Computed values

According to rev-vdW-DF2, HfZrS4 (P-3m1) (biaxially strained by +2.25% in the (0001) plane, cell otherwise fixed) has a calculated minimum vertical band gap of 1.376 eV.